According to PET-OMAD-S (machine-learned potential), Hf₃NbRu₂Zn₂ [I4mm, #107] has a bulk modulus K of 152 GPa.
According to AM05, rock-salt InSe has a density of states N(E) averaged over approximately EF ± 0.4 eV of 0.470 states/eV per atom.